Simulation summary

| Formula | Symmetry | Case | Theory | Difference between the highest and lowest coefficients of linear thermal expansion along the lattice axes over 300–800 K, from molecular dynamics with a universal machine-learning interatomic potential [ppm/°C] |
|---|---|---|---|---|
| Ni<sub>3</sub>In | P6<sub>3</sub>/mmc | temperature: 800 | PET-OMat | 2.0 |